{"compound": "LuFeB4", "space_group": "Pbam", "method": "PBE", "length of lattice vector a [Å]": 5.829, "unit cell dimension b [Å]": 11.27, "unit cell dimension c [Å]": 3.318}
{"compound": "monoclinic ordered Ga0.5Al0.5As", "space_group": "Cm, monoclinic", "method": "PBEsol", "length of lattice vector a [Å]": 13.34, "unit cell dimension b [Å]": 4.024, "unit cell dimension c [Å]": 6.962, "crystallographic density Dx [g/cm3]": 4.450, "avg. NN distance rNN [Å]": 2.461, "lattice angle β of the conventional cell [°]": 100.1}
{"compound": "tetragonal Al15AuMn4La5", "space_group": "I4mm, tetragonal", "method": "PBE", "length of lattice vector a [Å]": 4.312, "unit cell dimension c [Å]": 55.97}
{"compound": "monoclinic Ni3Na2P2Cl2", "space_group": "C2/c, monoclinic", "method": "PBEsol", "length of lattice vector a [Å]": 5.412, "unit cell dimension b [Å]": 24.75, "unit cell dimension c [Å]": 5.374, "crystallographic density Dx [g/cm3]": 3.787, "avg. NN distance rNN [Å]": 2.398, "lattice angle β of the conventional cell [°]": 120.2}
{"compound": "zinc-blende AlP", "system": "ε_biax = +1.6% in the (111) plane", "method": "PBE", "length of lattice vector a [Å]": 5.550, "crystallographic density Dx [g/cm3]": 2.253, "avg. NN distance rNN [Å]": 2.386, "min. Al–1NN distance [Å]": 2.386, "maximum distance from Al to its first-shell neighbors [Å]": 2.409, "ε⊥ (normal to the (111) plane) [%]": -0.796, "expt.": "unstrained AlP (zincblende, F-43m): a = 5.45 Å (298 K), density = 2.424 g/cm³ (calculated from unit cell)"}
{"compound": "Sr2RuNbO6", "space_group": "P4/mmm", "system": "+1% biaxial strain in the (001) plane", "method": "PBE", "length of lattice vector a [Å]": 4.073, "unit cell dimension c [Å]": 7.938, "crystallographic density Dx [g/cm3]": 5.866, "avg. NN distance rNN [Å]": 2.145, "min. Ru–1NN distance [Å]": 2.022, "maximum distance from Ru to its first-shell neighbors [Å]": 2.037}
{"compound": "tetragonal Ba3O2S", "space_group": "I4/mmm, tetragonal", "method": "PBEsol", "length of lattice vector a [Å]": 4.196, "unit cell dimension c [Å]": 17.38, "crystallographic density Dx [g/cm3]": 5.168, "avg. NN distance rNN [Å]": 2.723}
{"compound": "monoclinic AlGa3In2As6", "space_group": "Cm, monoclinic", "system": "[100] axis strained uniaxially by +2%", "method": "PBEsol", "length of lattice vector a [Å]": 13.90, "unit cell dimension b [Å]": 4.094, "unit cell dimension c [Å]": 11.59, "crystallographic density Dx [g/cm3]": 5.114, "avg. NN distance rNN [Å]": 2.490, "min. As–1NN distance [Å]": 2.437}
{"compound": "Hg4Zn2Se3Te3", "space_group": "Pm", "system": "+3% biaxial strain in the (100) plane", "method": "PBEsol", "length of lattice vector a [Å]": 7.321, "unit cell dimension b [Å]": 4.488, "unit cell dimension c [Å]": 11.04, "crystallographic density Dx [g/cm3]": 7.110, "avg. NN distance rNN [Å]": 2.630, "min. Zn–1NN distance [Å]": 2.479}
{"compound": "wurtzite BeTe", "system": "ε_biax = -2.25% in the (0001) plane", "method": "PBEsol", "length of lattice vector a [Å]": 3.859, "unit cell dimension c [Å]": 6.571, "crystallographic density Dx [g/cm3]": 5.355, "avg. NN distance rNN [Å]": 2.388, "min. Be–1NN distance [Å]": 2.388, "maximum distance from Be to its first-shell neighbors [Å]": 2.427, "expt.": "unstrained BeTe (F-43m): density = 5.09 g/cm³"}
{"compound": "monoclinic Mn3Li5P4O16", "space_group": "Pm, monoclinic", "method": "PBE+U", "length of lattice vector a [Å]": 4.769, "unit cell dimension b [Å]": 5.997, "unit cell dimension c [Å]": 10.55, "lattice angle β of the conventional cell [°]": 90.90}
{"compound": "monoclinic Bi2SbNi3O9", "space_group": "C2/m, monoclinic", "method": "PBE+U", "length of lattice vector a [Å]": 17.52, "unit cell dimension b [Å]": 7.996, "unit cell dimension c [Å]": 5.685, "lattice angle β of the conventional cell [°]": 107.4}